First-principles data

At the r2SCAN meta-GGA level, the (001) surface of Ce4Pd3Bi8 (space group P-4m2) (remark: on the Ce side of (001), with the saddle 0.49 eV below the gas) shows a H₂S dissociation barrier starting from the gas-phase molecule at the r2SCAN level of 0.00 eV.
At the r2SCAN meta-GGA level, the (10-10) surface of Sc2Ni3Ru (space group P63/mmc) (remark: on (10−10), with the saddle 0.88 eV below the gas) shows a H₂S dissociation barrier starting from the gas-phase molecule at the r2SCAN level of 0.00 eV.
According to r2SCAN meta-GGA, Zn₃Pd₂Sr(112̄1) (space group P6/mmm) (remark: on (11−21), with the saddle 0.37 eV below the gas) has a H₂S dissociation barrier starting from the gas-phase molecule at the r2SCAN level of 0.00 eV.
According to r2SCAN meta-GGA, the (10-10) surface of Ni3In (space group P63/mmc) (remark: on (10−10), with the saddle 0.44 eV below the gas) has a H₂S dissociation barrier starting from the gas-phase molecule at the r2SCAN level of 0.00 eV.
According to r2SCAN meta-GGA, the (101) surface of L10 FePt (space group P4/mmm) (remark: on (101)) has a H₂S dissociation barrier starting from the gas-phase molecule at the r2SCAN level of 0.00 eV.
At the r2SCAN meta-GGA level, BiPd₈(301) (space group I4/mmm) (remark: on (301), with the saddle 0.71 eV below the gas) shows a H₂S dissociation barrier starting from the gas-phase molecule at the r2SCAN level of 0.00 eV.
At the r2SCAN meta-GGA level, Pt₅Fe(131) (space group Cmmm) (remark: on (131), with the saddle 0.72 eV below the gas) shows a H₂S dissociation barrier starting from the gas-phase molecule at the r2SCAN level of 0.00 eV.
At the r2SCAN meta-GGA level, PbPd₈(301) (space group I4/mmm) (remark: on (301), with the saddle 0.68 eV below the gas) shows a H₂S dissociation barrier starting from the gas-phase molecule at the r2SCAN level of 0.00 eV.
At the the study of a molecule's splitting in DFT (r2SCAN, on a path from the gas that only a learned potential relaxed) level, NiCoV₆(100) (space group Pm3̄) (remark: on the V2Ni side of (100)) shows a H₂S dissociation barrier starting from the gas-phase molecule at the r2SCAN level of 0.00 eV.
At the r2SCAN meta-GGA level, Ni₃Si₄(201̄) (space group C2/m) (remark: on (20−1), with the saddle 0.11 eV below the gas) shows a H₂S dissociation barrier starting from the gas-phase molecule at the r2SCAN level of 0.00 eV.